DFT results

HSEsol run on CsPbAsO4 (#62) finished: heat of formation = -1.51 eV atom⁻¹
r2SCAN+U run on α-manganese(II) sulfate finished: heat of formation = -1.82 eV atom⁻¹; vs experiment: formation enthalpy = -1065.3 kJ/mol (298 K)
r²SCAN run on Ca2ThMn4Si4 (#71) finished: density = 5.13 g/cm³, energy above the convex hull of competing phases = 77 meV/atom, cohesive energy (E_coh) = 4.29 eV atom⁻¹, electronic density of states at the Fermi level N(EF) = 0.22 per eV per atom
r²SCAN run on Li2CrO4 (lithium chromate) (#227) finished: K = 78 GPa, modulus of rigidity = 44 GPa, E = 110 GPa
r2SCAN+rVV10 run on Zn(OH)2·3H2O (#9) finished: density = 2.45 g/cm³, energy above the convex hull of competing phases = 18 meV/atom, cohesive energy (E_coh) = 3.61 eV atom⁻¹
r2SCAN+rVV10 run on S8I (P-1) finished: heat of formation = 0.02 eV atom⁻¹
r2SCAN+rVV10 run on TlAgCd2Se4 (Pmn21) finished: total magnetic moment per atom = 0.00 μ_B/atom
r²SCAN run on CaNiF6 (#166) finished: theoretical minimum direct band gap = 2.15 eV
r2SCAN+rVV10 run on TaO2Cl2 (#65) finished: cell volume per atom = 18.9 Å³/atom
r²SCAN run on Al2Te3 (aluminium telluride) (#9) finished: heat of formation = -0.55 eV atom⁻¹; vs experiment: Al2Te3 (phase not stated): formation enthalpy = -319 kJ/mol
r2SCAN+rVV10 run on CaY2I6 (#149) finished: theoretical band gap = 0.00 eV
r2SCAN+rVV10 run on SnS (Pmn21) finished: total magnetic moment per atom = 0.00 μ_B/atom